{"compound": "gaseous TaCl4(OEt)", "method": "PBE0-D3(BJ)", "permanent electric dipole moment [D]": 3.72, "HOMO energy, E_HOMO [eV]": -8.64, "theoretical ε_LUMO − ε_HOMO [eV]": 5.45, "zero-point vibrational energy (ZPVE) [kJ mol⁻¹]": 198.9, "S⦵(298 K) [J/(mol K)]": 476, "harmonic ν̃ of the most intense IR band [cm^-1]": 1138}
{"compound": "gaseous Ni(OH)", "system": "name: hydroxonickel", "method": "ωB97M-V without VV10//ωB97X-D3(BJ)", "net dipole moment [D]": 3.79}
{"compound": "isolated neutral Br–Y diatomic system", "system": "lowest electronic state found, positive if the Y end is positive", "method": "scalar-relativistic r2SCAN", "dipole moment μ at an interatomic distance of 2.2 Å [D]": 1.32}
{"compound": "gaseous mmp", "system": "name: 1-methoxy-2-methyl-2-propoxyl radical", "method": "ωB97M-V without VV10//ωB97X-D3(BJ)", "net dipole moment [D]": 1.30}
{"compound": "gaseous Ti(NMe2)4(C2H4)", "method": "PBE0-D3(BJ)", "permanent electric dipole moment [D]": 0.25, "HOMO energy, E_HOMO [eV]": -5.78, "theoretical ε_LUMO − ε_HOMO [eV]": 5.32, "zero-point vibrational energy (ZPVE) [kJ mol⁻¹]": 993.8, "S⦵(298 K) [J/(mol K)]": 701, "harmonic ν̃ of the most intense IR band [cm^-1]": 2968}
{"compound": "gaseous CuC10H21N2O, the monomer of Cu2(C10H21N2O)2 (C10H21N2O has SMILES CC(C)N=C([N-]C(C)C)OC(C)C)", "system": "from the crystal with space group P21/c, 4 formula units per primitive cell, an ordered model of a disordered crystal", "method": "rev-vdW-DF2", "permanent electric dipole moment (μ) [D]": 1.20}
{"compound": "gaseous AuMe3(N2)", "method": "PBE0-D3(BJ)", "permanent electric dipole moment [D]": 1.10, "HOMO energy, E_HOMO [eV]": -6.54, "theoretical ε_LUMO − ε_HOMO [eV]": 4.80, "zero-point vibrational energy (ZPVE) [kJ mol⁻¹]": 306.7, "S⦵(298 K) [J/(mol K)]": 420, "harmonic ν̃ of the most intense IR band [cm^-1]": 3033}
{"compound": "gaseous Zn2(C5H15N2Si)2(Et)2 (C5H15N2Si has SMILES CN(C)[N-][Si](C)(C)C)", "system": "from the crystal with space group P-1, 1 formula unit per primitive cell, an ordered model of a disordered crystal", "method": "rev-vdW-DF2", "permanent electric dipole moment (μ) [D]": 0.00, "average Zn-C bond distance [Å]": 1.971, "average Zn-N bond distance [Å]": 2.071}